{"formula": "W2TiSi6", "sg": "C222, orthorhombic", "case": "(131) facet", "xc": "r2SCAN", "surface energy [J/m2]": 1.99}
{"formula": "Cu13Si2", "sg": "P-1", "case": "(2-10) surface", "xc": "r²SCAN+rVV10", "surface energy [J/m2]": 1.71}
{"formula": "PrAl2Si2", "sg": "P-3m1", "case": "(10-11) surface", "xc": "r²SCAN+rVV10", "surface energy [J/m2]": 0.96}
{"formula": "ScBi3S6", "sg": "R-3, rhombohedral", "case": "(10-10) facet", "xc": "r2SCAN", "surface energy [J/m2]": 0.33}
{"formula": "InZnFe6N2", "sg": "R-3m, rhombohedral", "case": "(0001) facet", "xc": "r2SCAN", "surface energy [J/m2]": 1.50}
{"formula": "PtPdB", "sg": "Fdd2, orthorhombic", "case": "(110) facet", "xc": "r2SCAN", "surface energy [J/m2]": 1.40}
{"formula": "SnZrMg2", "sg": "P4/mmm, tetragonal", "case": "(110) facet", "xc": "r2SCAN", "surface energy [J/m2]": 1.23}
{"formula": "Be2Co3Lu", "sg": "P6/mmm, hexagonal", "case": "(30-31) facet", "xc": "PBEsol", "surface energy [J/m2]": 2.56}
{"formula": "Cd2Na7", "sg": "P-3m1, trigonal", "case": "(12-33) facet", "xc": "r²SCAN+rVV10", "surface energy [J/m2]": 0.38}
{"formula": "MgCa3Se4", "sg": "Pm-3m, cubic", "case": "(100) facet", "xc": "r²SCAN+rVV10", "surface energy [J/m2]": 0.52}
{"formula": "Cd2Sb2AsCl", "sg": "C2/c", "case": "(22-1) surface", "xc": "r²SCAN+rVV10", "surface energy [J/m2]": 0.49}
{"formula": "Sc8C3N", "sg": "R-3m", "case": "(01-15) surface", "xc": "r2SCAN", "surface energy [J/m2]": 1.42}
{"formula": "MgAl2SiN4", "sg": "Pmn21", "case": "(110) surface", "xc": "r²SCAN+rVV10", "surface energy [J/m2]": 2.33}
{"formula": "Ba2La2O5", "sg": "P21/c", "case": "(001) surface", "xc": "r2SCAN", "remark": "may be polar", "surface energy [J/m2]": 1.04}
{"formula": "TaInMg2O6", "sg": "R3, rhombohedral", "case": "(0001) facet", "xc": "r2SCAN", "remark": "may be polar", "surface energy [J/m2]": 1.38}
{"formula": "full-Heusler SnTiCo2", "case": "(111) facet", "xc": "r2SCAN", "surface energy [J/m2]": 2.56}
{"formula": "CsCl-type MgPd", "sg": "Pm-3m", "case": "(221) surface", "xc": "r2SCAN", "surface energy [J/m2]": 1.37}
{"formula": "Pd4PrSb2", "sg": "P4_2/mnm, tetragonal", "case": "(301) facet", "xc": "r2SCAN", "surface energy [J/m2]": 1.15}
{"formula": "Sc5SiSe5", "sg": "Cm", "case": "(131) surface", "xc": "r2SCAN", "surface energy [J/m2]": 0.62}
{"formula": "Be2Nb", "sg": "P6_3/mmc, hexagonal", "case": "(10-11) facet", "xc": "r²SCAN+rVV10", "surface energy [J/m2]": 2.86}
{"formula": "Co8TaTi3", "sg": "R3m, rhombohedral", "case": "(01-12) facet", "xc": "r2SCAN", "surface energy [J/m2]": 2.68}
{"formula": "SnBeAsP", "sg": "Cc, monoclinic", "case": "(100) facet", "xc": "r2SCAN", "surface energy [J/m2]": 0.95}
{"formula": "InGa2Te3", "sg": "C2/m", "case": "(20-1) surface", "xc": "LDA", "surface energy [J/m2]": 0.09}
{"formula": "ordered Hf0.875Zr0.125O2", "sg": "I-4m2, tetragonal", "case": "(101) facet", "xc": "r²SCAN+rVV10", "surface energy [J/m2]": 1.57}
{"formula": "ordered Mg0.5Hg0.5F2", "sg": "P2_1/c, monoclinic", "case": "(10-1) facet", "xc": "r2SCAN", "surface energy [J/m2]": 0.65}
{"formula": "SbAs3Te6", "sg": "Cm, monoclinic", "case": "(010) facet", "xc": "r2SCAN", "surface energy [J/m2]": 0.35}
{"formula": "W3V", "sg": "Immm, orthorhombic", "case": "(001) facet", "xc": "r2SCAN", "surface energy [J/m2]": 3.44}
{"formula": "CaBa2O3", "sg": "P-3m1, trigonal", "case": "(10-13) facet", "xc": "r2SCAN", "surface energy [J/m2]": 0.57}
{"formula": "Sc2NaS3", "sg": "P6_3/mmc, hexagonal", "case": "(10-10) facet", "xc": "r2SCAN", "surface energy [J/m2]": 0.63}
{"formula": "AlZnAsS", "sg": "Pmn2_1, orthorhombic", "case": "(010) facet", "xc": "r2SCAN", "surface energy [J/m2]": 0.48}
{"formula": "BaSrMgP2", "sg": "Cmc21", "case": "(130) surface", "xc": "r²SCAN+rVV10", "surface energy [J/m2]": 0.81}
{"formula": "GaZnAgTe3", "sg": "P-4, tetragonal", "case": "(110) facet", "xc": "r²SCAN+rVV10", "surface energy [J/m2]": 0.40}